{"compound": "chromium iron iodide (CrFeI₄)", "space_group": "Cm", "method": "rev-vdW-DF2", "mean first-shell distance at the I site [Å]": 2.796}
{"compound": "HfSnP2I2", "space_group": "Pm", "method": "PBE+D3(BJ)", "mean first-shell distance at the I site [Å]": 2.959}
{"compound": "K2SnGeI6", "space_group": "Pm", "method": "r2SCAN meta-GGA", "mean first-shell distance at the I site [Å]": 2.852}
{"compound": "PbSiI6", "space_group": "C2", "method": "PBE+D3(BJ)", "mean first-shell distance at the I site [Å]": 2.699}
{"compound": "HfI4", "space_group": "P2/c", "method": "PBE+D3(BJ)", "mean first-shell distance at the I site [Å]": 2.858}
{"compound": "barium lanthanum bismuth iodide (BaLaBiI₈)", "space_group": "C2", "method": "DFT (PBEsol)", "mean first-shell distance at the I site [Å]": 3.597}
{"compound": "zirconium iodide (ZrI₄)", "space_group": "P2/c", "method": "PBE+D3(BJ)", "mean first-shell distance at the I site [Å]": 2.874}
{"compound": "ordered Hf₀.₅Zr₀.₅I₄", "space_group": "P2", "method": "PBE+D3(BJ)", "mean first-shell distance at the I site [Å]": 2.865}